DD-r2SCANH with spin-orbit coupling run on BaMgTiTe₄ (#82) finished: lowest direct band-to-band transition energy minus band gap in DD-r2SCANH = 0.00 eV
r²SCAN run on Sc2GaB2 (Pmm2) finished: formation enthalpy = -0.7 eV per atom
HSE06 run on K₁₂BiInSn₄O₁₈ (#8) finished: calculated bandgap energy = 2.9 eV
r2SCAN+rVV10 run on LiCrVSe4 (Imma) finished: atomic volume = 20 A^3/atom
PBEsol run on Fe₃Ni₂ (#12), (112) surface plane finished: electron work function = 5.1 eV
derived from diffusion Monte Carlo on cohesion (with LDA's fixed nodes) and from the RPA on formation and cohesion (on r2SCAN's orbitals) run on B₄O₅S (#5) finished: cohesive-energy deficit in the random-phase approximation (RPA) = 0.41 eV per atom
r²SCAN run on Cu₃Ni₂Al₃S₈ (#1) finished: formation enthalpy = -0.8 eV per atom
r2SCAN+rVV10 run on MgPdBi₂ (#63) finished: formation enthalpy = -0.2 eV per atom
r2SCAN+U+rVV10 run on CrC₃O₆ (#2) (remark: the magnetic order is undecided) finished: largest atom-resolved magnetic moment = 2.37 μ_B, μ0M = 0.00 T, abs(P(EF)) = 0.00 %, energy gain of the FM state over the most stable alternative spin configuration = -2 meV per magnetic atom
HSE06 fit to orders run on Ti₇Tc₃O₂₀ (#109), transition: Néel finished: T_N^MF (HSE06, energy mapping) = 188 K, HSE06 Weiss constant from a fit to ordered spin states = -275 K
r²SCAN run on Li₂Sc₃Cr₃O₆(CO₃)₄ (#2) finished: atomic volume = 10 A^3/atom
r2SCAN+U run on Mg₂NiO₃ (#164) (remark: the magnetic order is undecided) finished: largest atom-resolved magnetic moment = 1.69 μ_B, μ0M = 0.42 T, energy gain of the FM state over the most stable alternative spin configuration = 0.0 meV per magnetic atom
r²SCAN run on Os₄Sb (#11), ISPIN = 1 finished: atomic volume = 19 A^3/atom
r2SCAN+rVV10 run on In₄As₂S₃ (#1), ISPIN = 1 finished: formation enthalpy = -0.5 eV per atom
r2SCAN+U+rVV10 run on NiNbF₈ (#18) (remark: the magnetic order is undecided) finished: magnetization M = 0.1 μB per atom
r²SCAN run on Rh₅AuC₄ (#147) finished: magnetization M = 0.0 μB per atom
r²SCAN run on MnAl4 (Im-3m) finished: largest atom-resolved magnetic moment = 1.88 μ_B, μ0M = 0.00 T, abs(P(EF)) = 0.00 %, energy gain of the FM state over the most stable alternative spin configuration = -146 meV per magnetic atom
r2SCAN+rVV10 run on RuSbTe₄ (#10), ISPIN = 1 finished: formation enthalpy = -0.2 eV per atom
r2SCAN+U+rVV10 run on ZrV₂O₆ (#61) finished: largest atom-resolved magnetic moment = 0.74 μ_B, μ0M = 0.00 T, energy gain of the FM state over the most stable alternative spin configuration = -1 meV per magnetic atom
r2SCAN+rVV10 run on Fe₂TaSi (#225) finished: formation enthalpy = -0.3 eV per atom
r2SCAN+rVV10 run on YBiIrO5 (P-1) finished: formation enthalpy = -2.0 eV per atom
r2SCAN+rVV10 run on Hf₂TiO₃ (#189) finished: ρ_calc = 10.66 g/cc, energy above the lowest-energy combination of other phases = 128 meV/atom, atomization energy per atom = 7.29 eV per atom, electronic density of states at the Fermi level N(EF) = 0.03 per eV per atom
r2SCAN+rVV10 run on WO₃(N₂O₄) (#44) finished: ρ_calc = 3.84 g/cc, energy above the lowest-energy combination of other phases = 151 meV/atom, atomization energy per atom = 4.71 eV per atom
r²SCAN run on Ba₂ZnZrS₅ (#8) finished: ρ_calc = 4.30 g/cc, energy above the lowest-energy combination of other phases = 61 meV/atom, atomization energy per atom = 4.78 eV per atom
r2SCAN+rVV10 run on RbBC₈ (#174) finished: atomic volume = 14 A^3/atom
r²SCAN run on Ti2(CN2)3 (R-3c), (10-11) surface finished: surface formation energy = 0.6 J m-2
r2SCAN+rVV10 run on Ca₅As₃ (#193) finished: formation enthalpy = -1.3 eV per atom
r²SCAN run on RuSi3 (I4/mmm) finished: atomic volume = 16 A^3/atom
r²SCAN run on Mn₅PdPt₄ (#12), (111) surface plane finished: electron work function = 4.3 eV
r²SCAN run on Zr2Mn3Ni (P63/mmc) finished: G = 77 GPa, Young modulus = 187 GPa
r2SCAN+rVV10 run on orthorhombic lithium superoxide finished: ρ_calc = 2.45 g/cc, energy above the lowest-energy combination of other phases = 29 meV/atom, atomization energy per atom = 3.46 eV per atom
r2SCAN+U, by a search for non-collinear orders run on CrWO₄ (#109) finished: M_tot (noncollinear) = 4.00 μB per formula unit